1. tetragonal RbNaS (P4/nmm): DD-r2SCANH with spin-orbit coupling bandgap difference (lowest direct − fundamental, DD-r2SCANH) 0.08 eV
2. orthorhombic In2AsSeBr (Pmn21): DD-r2SCANH with spin-orbit coupling calculated E_g 1.93 eV
3. Ba3Ge3I2 (C2/m): r2SCAN+rVV10 volume per atom 36.2 Å3/atom
4. Sr2CaGa (Cmcm): r2SCAN volume per atom 39.4 Å3/atom
5. ScRe2 (P63/mmc): r2SCAN width of the hyperbolic energy window 0.00 eV, lightness index L* 83, plasma energy (minimum over polarisation directions) 3.99 eV
6. trigonal SrZrWN3 (P3m1): PBEsol volume per atom 12.3 Å3/atom
7. Mg4Hg3P2 (P-3m1): PBEsol crystallographic density D_x 7.09 g/cm^3, electronic density of states at the Fermi level N(E_F) 0.32 per eV per atom
8. BiHgI5 (P4/n): r2SCAN+rVV10 formation energy from the elements -0.38 eV per atom